| Compound | Case | Theory | Remark | Shortest bond length Ir-Ir [Å] | Longest bond length Ir-Ir [Å] | Bond length Ir-Cl (to the adsorbate) [Å] |
|---|---|---|---|---|---|---|
| uncovered (111) face of iridium | surface Ir atom (bonded to 9 Ir, and to Cl of the adsorbate; level with the adsorbate-free surface's top heavy atom; one of 3 alike) beside reacted SiCl2 (split into ClSi (on Ir) and Cl (on Ir)), adsorbed at a surface density of 0.98 × 10¹⁴ per cm² | r2SCAN+rVV10 | other products may be lower | 2.63 | 2.80 | 2.50 |